First-principles data

Compound  Case  Functional  Remark  Result
Ru(Me-amd)2(CO)2 adsorbed on Ru(0001) precovered with 12.6 Si per nm²  1.59 nm² cell, Me-amd: N,N'-dimethylacetamidinate  rev-vdW-DF2  the surface itself rearranges; an adsorbed state may be short-lived; the layer has a lower arrangement that the search missed; the search may have missed a lower arrangement of the layer  Bader net charge Q_ads -0.01 e; ΔΦ (after minus before adsorption) -0.55 eV; maximum harmonic vibrational wavenumber of the adsorbate 3055 cm^-1
CF3 on fluorinated α-Al2O3(0001), bridging F density 15.3 × 10¹⁴ cm⁻²  coverage 0.73 per nm², intact  r²SCAN+rVV10  -  sum of the net atomic Bader charges over the adsorbate 0.00 e; ΔE_vac on adsorption -0.08 eV; unsigned net spin moment of the adsorbate by Hirshfeld population analysis 0.99 μ_B